Computed values

Compound  Symmetry  Case  Theory  Theoretical Eg^dir [eV]
MoSSe  P63mc  -  HSE06@PBE  2.092
Zn6K2O7  P42/mnm  +0.75% biaxial strain in the (100) plane  DFT-PBEsol  0.786